Q: What does r²SCAN give for Zr2Pd3Cd (space group P4mm, #99)?
A: The volume is 18.1 Å³/atom.